We ran r²SCAN on the (021) surface of Ca3SiN3F (space group C2/c) (ending in half a plane of Ca2N2 over Ca) and found that its energy of filled surface states above the top of the valence band is 0.20 eV, its lowest empty surface level below the bottom of the conduction band is 1.28 eV and its scalar surface stress ½ Tr f (positive if tensile) is 0.5 N/m.
When a (201)-oriented surface of monoclinic BaPd2S4 (space group P21/m, No. 11) (terminated by S (out of 3 S), with S, 2 S (out of 3 S) and BaPd beneath) is calculated with r²SCAN, the energy of filled surface states above the top of the valence band is 0.50 eV and the scalar surface stress ½ Tr f (positive if tensile) is 0.2 N/m.
We ran r2SCAN+rVV10 on a (101)-oriented surface of tetragonal SiTe2 (space group I-42d, No. 122) (terminated by a half-occupied layer of Te, with Te and Si beneath) and found that its energy of filled surface states above the top of the valence band is 0.15 eV, its lowest empty surface level below the bottom of the conduction band is 0.20 eV and its scalar surface stress ½ Tr f (positive if tensile) is 0.1 N/m.
When a (100)-oriented surface of monoclinic TlZnPO4 (space group P21, No. 4) (Tl-terminated, with O beneath) is calculated with r²SCAN, the energy of filled surface states above the top of the valence band is 0.21 eV and the scalar surface stress ½ Tr f (positive if tensile) is -0.3 N/m.
We ran r2SCAN+U on a (01-12)-oriented surface of calcite-type FeBO3 (space group R-3c, No. 167) (terminated by a half-occupied layer of BO, with O beneath) and found that its energy of filled surface states above the top of the valence band is 0.36 eV, its lowest empty surface level below the bottom of the conduction band is 0.22 eV and its scalar surface stress ½ Tr f (positive if tensile) is 1.5 N/m.
When a (101)-oriented surface of PbFCl-type NdSeF (Se-terminated, with F beneath) is calculated with r²SCAN (remark: 4f levels left out), the energy of filled surface states above the top of the valence band is 0.25 eV and the scalar surface stress ½ Tr f (positive if tensile) is 2.2 N/m.
When a (100)-oriented surface of monoclinic Ca2NbMoO6 (space group C2/m, No. 12) (terminated by 2 O, with NbMo beneath and, on the other side, Ca2O2-terminated, with 2 O beneath) is calculated with r2SCAN+U, the energy of filled surface states above the top of the valence band is 0.16 eV and the average of the principal surface stresses (mean of both faces, tension positive) is 0.9 N/m.
When a (010)-oriented surface of marcasite LiO2 (O-terminated, with Li beneath) is calculated with r²SCAN, the energy of filled surface states above the top of the valence band is 0.16 eV and the scalar surface stress ½ Tr f (positive if tensile) is 0.9 N/m.